Computed values

Calculations on a 2D slab of FeCl₂ (parallel-stacked bilayer with Cl directly above non-interfacial Cl) with HSEsol (remark: doubtful: this k-mesh is coarse for a metal) yield a workfunction of 5.54 eV.
Calculations on a 2D slab of Ni₃GeTe₂ (two monolayers stacked with a 180° twist, tellurium above germanium) with r2SCAN+rVV10 yield a workfunction of 4.41 eV.
With PBEsol, we obtain for a 2D slab of SnZnS₂ (double layer, 180° relative rotation, S facing a hollow of the other layer) (remark: doubtful) a workfunction of 3.42 eV.
Calculations on a 2D slab of Ni₂AsSe₂ (two monolayers stacked with a 180° twist, selenium above arsenic) with rev-vdW-DF2 yield a workfunction of 5.39 eV.